GGA-PBEsol run on Cl at the Σ3 (112)[1-10] symmetric tilt grain boundary of bcc W, solute coverage of one atom per 0.74 nm² (remark: the same calculation in r2SCAN missed its lab check) finished: segregation energy from a substitutional site in bulk W (negative if bound) (most stable site) = -0.70 eV